Calculated properties

DFT-PBE predicts that Ta$_{9}$FeCoS$_{6}$ [#174] (remark: doubtful) has a density of states within about 0.4 eV of the Fermi energy of 0.521 states/eV per atom.
DFT-r2SCAN predicts that AgHf$_{2}$Sb$_{3}$ [#115] (remark: doubtful: the average over energy may be far from the value at the Fermi level itself, and can even change the other way) has a density of states within about 0.4 eV of the Fermi energy of 0.433 states/eV per atom.
DFT (LDA) predicts that an arsenic dopant on a sulfur site in Cd$_{3}$S$_{2}$Se [#164] (1/8 substitution) (remark: doubtful: the average over energy may be far from the value at the Fermi level itself, and can even change the other way) has a density of states within about 0.4 eV of the Fermi energy of 0.297 states/eV per atom.
DFT-r2SCAN predicts that AlB2-type ZrB$_{2}$ has a density of states within about 0.4 eV of the Fermi energy of 0.091 states/eV per atom.
DFT (LDA) predicts that a hafnium dopant on a niobium site (next to 3 C and 3 O) in Nb$_{2}$CO [#189] (16.7% Hf-doped) has a density of states within about 0.4 eV of the Fermi energy of 0.135 states/eV per atom.
DFT-PBE gives an indium substitutional in Ta [#229] (1/32 substitution) a density of states within about 0.4 eV of the Fermi energy of 1.201 states/eV per atom.
DFT-PBE predicts that L12 TiPd$_{3}$ [#221] has a density of states within about 0.4 eV of the Fermi energy of 0.373 states/eV per atom.
DFT-PBE predicts that a bromine dopant on a selenium site in PtSeTe [#156] (1/9 substitution) (remark: doubtful: it relaxed to a cell whose proportions differ from the given one's by over 8%) has a density of states within about 0.4 eV of the Fermi energy of 0.335 states/eV per atom.